Computed values

ScGe2SbS5 (#156) was studied in r²SCAN (remark: doubtful: it includes the strain energy of another functional's geometry), where its heat of formation equals -0.74 eV atom⁻¹.

ZrVTe8 (#89) was studied in PET-OMat-S (machine-learned potential), where its heat of formation equals -0.39 eV atom⁻¹.